Computed values

We ran DFT (r2SCAN) on a neutral vacant I site in a sheet of BaPbI (24-atom cell) (remark: doubtful) and found that its total magnetization of the cell is 0.500 μB and its largest on-site spin moment is 0.027 μB. We ran DFT (r2SCAN) on Se replacing In in tetragonal AgInS₂ (1 in 8) and found that its total magnetization of the cell is 1 μB and its largest on-site spin moment is 0.244 μB. We ran rVV10 on Sc substituting for Mo (site 2 of 3) in TaMo3Se6Te2 in P3m1 (1 in 9) (remark: doubtful) and found that its total magnetization of the cell is 0.941 μB. We ran v2-sregTM on a neutral Y vacancy (site 1 of 2) in NaYO2 in C2/c (32-atom cell) and found that its total magnetization of the cell is 3.012 μB and its largest on-site spin moment is 0.398 μB. We ran r2SCAN+rVV10 on Pb replacing Sc in ScGeTaO₆ in P4₂nm (1 in 4) (remark: doubtful) and found that its total magnetization of the cell is 0.500 μB and its largest on-site spin moment is 0.102 μB. When Mo replacing Hf in Hf₂Zr₃CrN₆ in P3̄m1 (1 in 6) is calculated with DFT (r2SCAN) (remark: doubtful), the total magnetization of the cell is 7.432 μB. We ran DFT (r2SCAN) on Mg replacing Ca in CaRuO₄ in I4₁/amd (1 in 6) and found that its total magnetization of the cell is 0.000 μB and its largest on-site spin moment is 0.895 μB. When a neutral vacant Ga site in In₂GaAlN₄ in P4̄2m (32-atom cell) is calculated with hybrid DFT (HSE06), the total magnetization of the cell is 3 μB and the largest on-site spin moment is 0.546 μB. When Mo replacing Te in InSiTe₃ in P3̄1m (1 in 18) is calculated with DFT (r2SCAN) (remark: doubtful: the moment doesn't fit the electron count, so bands are partly filled on this k-mesh), the total magnetization of the cell is 2.25 μB and the largest on-site spin moment is 1.697 μB. We ran DFT-PBEsol on Sb replacing S in Li₂CuAsS₄ in I4̄2m (1 in 20) and found that its total magnetization of the cell is 1 μB and its largest on-site spin moment is 0.269 μB. We ran DFT (LDA) on W substituting for Ge in orthorhombic GeS in Pnma (1 in 16) (remark: doubtful: the moment doesn't fit the electron count, so bands are partly filled on this k-mesh) and found that its total magnetization of the cell is 2.617 μB and its largest on-site spin moment is 1.416 μB. We ran DFT-PBEsol on Se substituting for Br (3-fold site) in Rb2PoBr6 in I4/m (1 in 24) and found that its total magnetization of the cell is 1 μB and its largest on-site spin moment is 0.486 μB. We ran rVV10 on a neutral vacant Br site (site 3 of 3) in NbSeBr₃ in P2/c (40-atom cell) and found that its total magnetization of the cell is 1 μB and its largest on-site spin moment is 0.602 μB. We ran DFT (LDA) on a neutral Ti-on-Ag antisite defect (site 2 of 2) in K₂Ag₂TiSe₄ in C222 (36-atom cell) and found that its total magnetization of the cell is 1 μB and its largest on-site spin moment is 0.458 μB. When Se replacing Ag (site 1 of 2) in Ag₃PS₄ in Pmn2₁ (1 in 12) is calculated with DFT (r2SCAN), the total magnetization of the cell is 1 μB and the largest on-site spin moment is 0.247 μB. When a neutral vacant Si site (site 2 of 2) in SnSi₂Ge₃ in P6₃mc (36-atom cell) is calculated with DFT-PBEsol, the total magnetization of the cell is 0.092 μB and the largest on-site spin moment is 0.005 μB. We ran WC on N replacing O (site 2 of 7) in Li₂Ti₆O₁₃ in C2/m (7.69% N) and found that its total magnetization of the cell is 1 μB and its largest on-site spin moment is 0.260 μB. We ran MS-B86bl on a neutral vacant Mg site in Ca₃MgO₄ in Pmmm (32-atom cell) (remark: doubtful: the moment doesn't fit the electron count, so bands are partly filled on this k-mesh) and found that its total magnetization of the cell is 1.881 μB and its largest on-site spin moment is 0.268 μB. When Ca substituting for Sc in delafossite ScCuO2 in R-3m (1 in 7) is calculated with DFT-PBEsol, the total magnetization of the cell is 1 μB and the largest on-site spin moment is 0.117 μB. We ran hybrid DFT (HSE06) on Zr replacing U in UAgCu₄ in F4̄3m (1 in 4) (remark: not the ground state) and found that its total magnetization of the cell is 6.595 μB and its largest on-site spin moment is 1.984 μB. When Fe replacing Te (site 1 of 5) in Ga₇Te₁₀ in R32 (1 in 20) is calculated with DFT (LDA), the total magnetization of the cell is 2 μB and the largest on-site spin moment is 2.247 μB. We ran optB88-vdW on W replacing Zr in scheelite ZrGeO₄ (1 in 4) (remark: doubtful: the run may have ended in a false, metastable or unconverged electronic or spin state) and found that its total magnetization of the cell is 2 μB and its largest on-site spin moment is 1.626 μB. We ran DFT (r2SCAN) on Br replacing Cl (1-fold site) in diaboleite (H₄Pb₂CuO₄Cl₂) (1 in 4) and found that its total magnetization of the cell is 1.999 μB and its largest on-site spin moment is 0.670 μB. We ran DSH on Si replacing As in Li₄BaAs₂ in R3̄m (1 in 14) (remark: doubtful) and found that its total magnetization of the cell is 0.250 μB and its largest on-site spin moment is 0.043 μB.